Simulation summary

| Formula | Case | Functional | Mean density of states in a window of roughly ±0.2 eV centred on E_F [states/eV per atom] | Mean Fermi speed [10⁵ m/s] |
|---|---|---|---|---|
| hexagonal MoP | -1.2% biaxial strain in the (0001) plane | WC | 0.363 | 6.580 |